First-principles data

[HSE12] η-Ti3N2 (space group R-3m), at 10 GPa: density of states within about 0.2 eV of the Fermi energy = 0.210 states/eV per atom
[DFT (PBEsol)] hexagonal Sc3GaAl3Ge2 (space group P-62m, no. 189): density of states within about 0.2 eV of the Fermi energy = 0.434 states/eV per atom, shear modulus (VRH average) = 58.97 GPa, Hill Young's modulus EH = 146.2 GPa, C11 = 171.1 GPa, C12 = 60.97 GPa, C13 = 56.63 GPa